First-principles data

DFT (PBE) gives Mg$_4$SeTe$_3$ [P$\bar{4}$m2, No. 115] (+1.5% (100) biaxial strain) (remark: without LO-TO splitting) a highest optical phonon frequency at Γ of 292 cm-1.

DFT (PBEsol) predicts that AsLiSe$_2$ [R$\bar{3}$m, No. 166] (remark: without LO-TO splitting) has a highest optical phonon frequency at Γ of 278 cm-1.

PBE+D3 predicts that 2H-Au (+0.8% (11$\bar{2}$0) biaxial strain) (remark: without LO-TO splitting) has a highest optical phonon frequency at Γ of 144 cm-1.

DFT (PBEsol) gives N$_4$Zr$_3$ [I$\bar{4}$3d, No. 220] (remark: without LO-TO splitting) a highest optical phonon frequency at Γ of 763 cm-1.